MACE-MPA-0 (machine-learned potential) run on ZrInSn (Cmcm), (001) surface, 6.2 Å film finished: γ_surf = 1.01 J m⁻²
MACE-MPA-0 (machine-learned potential) run on In4IrSc5 (P4/mmm, no. 123), (110)-oriented surface, thickness t = 8.9 Å finished: γ_surf = 1.03 J m⁻²
r2SCAN+D3(BJ)-ATM run on Y4SnC2Bi (P-6m2, no. 187), (11-20)-oriented surface, thickness t = 3.6 Å (remark: doubtful: it includes the strain energy of another functional's geometry) finished: γ_surf = 1.04 J m⁻²
DFT-PBEsol run on CuPdSrAsSb (P4/nmm, no. 129), (100)-oriented surface, thickness t = 4.5 Å finished: γ_surf = 0.76 J m⁻²